First-principles data

formula, symmetry, case, method, remark, result
gaseous C2H5, -, name: ethyl radical, CCSD(T)//ωB97X-D3(BJ), more diffuse functions might bind the anion more; the ion is at best metastable, EA_ad -0.22 eV
gaseous RhFCl⁻, -, "triplet, anion of: chlorofluororhodium", r2SCAN-D4//ωB97X-D3(BJ), "the singlet is spin-contaminated, so the true gap is probably about twice this", ΔE_elec(singlet − triplet) 0.52 eV
the gas-phase dissociative ionization e⁻ + SiCl2(OSiMe3) → SiCl(OSiMe3) + Cl⁺ + 2 e⁻, -, -, PBE0-D3(BJ)//ωB97X-D3(BJ), not checked against measurements, 0 K thermochemical threshold energy 15.93 eV
reaction Ir(Cp)* → Ir* + (Cp)* on Ir(111) precovered with 5.8 O per nm², -, lateral cell area: 1.03 nm², harmonic transition-state theory on RPBE//rev-vdW-DF2, DFT didn't follow the whole path, "log10 of the rate constant of the forward reaction in s⁻¹ at 200 °C -23.0; log10 of the rate constant of the forward reaction in s⁻¹ at 300 °C -17.2; log10 of the rate constant of the forward reaction in s⁻¹ at 400 °C -13.1; log₁₀(k_−1/s⁻¹), reverse step, per site with θ = 1 for each reacting adsorbate, T = 300 °C -5.8"
gaseous SbCl3(NH3), -, name: amminetrichloroantimony, binary-encounter-Bethe (BEB) theory on Hartree-Fock orbitals with an ωB97M-V threshold, not checked against measurements, total ionization cross section at an incident electron energy of 70 eV 16.4 Å²; total ionization cross section at an incident electron energy of 100 eV 15.7 Å²; total ionization cross section at an incident electron energy of 200 eV 12.1 Å²; total ionization cross section at an incident electron energy of 500 eV 6.89 Å²; total ionization cross section at an incident electron energy of 1000 eV 4.12 Å²
α-quartz silica, "P3221, no. 154", "boron on the silicon site paired with the oxygen vacancy, total spin moment of 1 μB in the 0 charge state and 0 μB in the -1 charge state", DD-r2SCAN, the pair isn't bound at some charges, E(-1/0) - E_VBM 7.27 eV; E_CBM - E(-1/0) 3.31 eV
clean Ru(0001), -, "Al atom (in C4H10AlO; bonded to O and C, and to 2 Ru of the surface) of reacted AlMe2(OiPr) (split into C4H10AlO (on Ru) and CH3 (on Ru)), coverage 0.99 × 10¹⁴ cm⁻²", r2SCAN on r2SCAN+rVV10 geometries, other products may be lower, "ground-state Bader charge of Al 2.05 e; Q_Bader of Al (final state, incl. core-hole charge) 1.37 e; number of electrons gained by the adsorbate on core-hole formation from Bader analysis, which overestimates the charge transfer 1.52"
Pca2₁ ZrO2 with 6.25% Ti on the cation sites, -, "biaxially strained (+3%) (001) film, one Zr30Ti2O64 special quasi-random supercell, monodomain state, direction 1 the long axis and direction 3 the polar axis, with P measured from fluorite", DFT-LDA, not checked against measurements, piezoelectric constant e33 -2.54 C/m2; piezoelectric constant e31 -3.39 C/m2; piezoelectric constant e32 -2.38 C/m2; piezoelectric constant e15 -0.68 C/m2; piezoelectric constant e24 0.61 C/m2